First-principles data

Q: What does DFT-r2SCAN give for rhombohedral CrNiCo4Al2 (space group R-3m)?
A: The magnetic moment per atom is 0.76 Bohr magnetons per atom.

Q: What does SOGGA11 give for orthorhombic VAsSiO (space group Pmma)?
A: The magnetic moment per atom is 0.33 Bohr magnetons per atom.